Simulation summary

HSE06 hybrid DFT gives a neutral Mo-on-Al antisite (Mo<sub>Al</sub>) (14-fold site) in V<sub>2</sub>Mo<sub>2</sub>Al<sub>3</sub> [R-3m, #166] (28-atom cell) a density of states within about 0.4 eV of the Fermi level of 0.506 states/eV per atom.

MACE-MPA-0 (machine-learned potential) predicts that ScSeS [P2<sub>1</sub>, #4] has a lowest optical phonon at the zone centre (negative if imaginary) of 55.69 cm⁻¹.

r2SCAN-L gives InGa<sub>2</sub>S<sub>2</sub>Se [Cm, #8] a mean electron mass of 0.31 electron masses.

r2SCAN meta-GGA gives a neutral S vacancy defect (Vac<sub>S</sub>) in CuSn<sub>2</sub>S<sub>4</sub> [Fd-3m, #227] (28-atom cell, from the pure elements) a defect formation energy of 0.9 eV.

r2SCAN+D3(BJ) predicts that Sb substituting for Ta (Sb<sub>Ta</sub>) in TaSn<sub>3</sub>S<sub>7</sub>Se [P3m1, #156] (1 in 4) has a lattice constant a of 3.651 Å, a lattice constant c of 23.77 Å, a mean distance from the doped site to its 6 nearest neighbours of 2.637 Å and a change in volume per atom of 1.853 %.

r2SCANh gives Ta substituting for Th (Ta<sub>Th</sub>) in ThPbI<sub>5</sub>Br [Cc, #9] (1 in 4) a calculated widest gap near the Fermi level of 1.271 eV, a calculated gap between filled and empty levels of 1.271 eV, a net spin moment of the cell of 1 μB and a largest spin moment on one atom of 0.723 μB.

DFT-LDA gives a neutral Sn vacancy defect (Vac<sub>Sn</sub>) (site 6 of 6) in CdSn<sub>6</sub>ZnO<sub>8</sub> [Pm, #6] (32-atom cell) a density of states within about 0.4 eV of the Fermi level of 0.146 states/eV per atom.

DFT (PBEsol) predicts that the NiAu<sub>4</sub> (1 1 0) surface [I4/m, #87] (13.4 Å film) has a calculated band gap of 0.0 eV.

revTPSS predicts that BSe [Fmm2, #42] (remark: doubtful) has a mean electron mass of 0.37 electron masses.

r2SCAN meta-GGA predicts that HgIn<sub>2</sub>PbI<sub>2</sub>Cl<sub>2</sub> [Cm, #8] has an energy of formation of -0.8 eV per atom.

HSE06 hybrid DFT gives TaNb<sub>3</sub>B<sub>4</sub> [Pm-3m, #221] a bulk modulus of 257 GPa.

HSE06+D3 gives a sheet of YSiTe3 [P-31m] (3 layers) a calculated band gap of 1.6 eV.

N12 predicts that Sr<sub>3</sub>IrC<sub>3</sub>P<sub>2</sub>N [Pm, #6] has an energy of formation of -0.3 eV per atom.

r2SCAN+SOC gives a neutral Be vacancy defect (Vac<sub>Be</sub>) (10-fold site) in Be<sub>17</sub>Zr<sub>2</sub> [R-3m, #166] (38-atom cell) a density of states within about 0.4 eV of the Fermi level of 0.175 states/eV per atom.

HSE06 hybrid DFT predicts that the (100) surface of HfTa2N [P4/nmm] (6.5 Å film) has a calculated band gap of 0.0 eV.

r2SCAN+rVV10 gives a neutral Br vacancy defect (Vac<sub>Br</sub>) in CoTeBr [Pmmn, #59] (24-atom cell) a density of states within about 0.4 eV of the Fermi level of 0.370 states/eV per atom, a spin polarisation near the Fermi level of 3.85 % and a largest spin moment on one atom of 0.648 μB.